Calculated properties

MoBr4 on NH-precovered Mo(110) (10.7 NH/nm²), A = 1.12 nm²; rev-vdW-DF2 (remark: an adsorbed state may be short-lived); net charge of the adsorbed species by Bader analysis: -0.93 e; adsorption-induced work function change: 2.09 eV; top harmonic vibrational frequency of the adsorbed species: 211 1/cm